Q: What does r²SCAN give for intermetallic TiCoCu (I4mm, No. 107) (+2.4% biaxial strain in the (001) plane)?
A: The net magnetic moment is 0.22 μB/atom.

Q: What does r²SCAN-L give for the tantalum niobium tungsten telluride TaNb2WTe8 (Imm2, No. 44)?
A: The theoretical band gap is 0.00 eV.

Q: What does SevenNet-0+D3(BJ) (machine-learned potential) give for the hafnium zirconium oxide Hf3ZrO8 (Cm, No. 8)?
A: The formation energy is -3.51 eV/atom.

Q: What does HSE06+D3 give for Zn3SiSe2F6 (P-3m1, No. 164)?
A: The volume is 17.0 Å³/atom.

Task: estimate the r²SCAN result for intermetallic CoPd2 (Cmcm, No. 63).
Answer: bulk modulus 174 GPa

Task: estimate the PBEsol+DMFT result for MnCo4Ni4 (I4/mmm).
Answer: largest lasting moment of a d shell in the paramagnet 3.175 μB and largest instantaneous moment of a d shell 3.436 μB

Task: estimate the MACE-MPA-0 (machine-learned potential) result for intermetallic Fe5PtPdNi (Imma, No. 74).
Answer: shear modulus (Hill average) 58.94 GPa, Young's modulus (Hill average) 157.9 GPa, highest zone-centre vibration of the computed cell 216.0 cm⁻¹, energy relative to the Amm2 order 0.497 meV/atom, Poisson's ratio (Hill average) 0.339 and longitudinal speed of sound in a polycrystal 4.861 km/s

Q: What does SevenNet-0 (machine-learned potential) give for GeO2 (germanium dioxide) (C2/m, No. 12) (-0.5% uniaxial strain along [001])?
A: The energy relative to the unstrained cell is 0.046 meV/atom and the uniaxial stress, positive in tension is -0.134 GPa.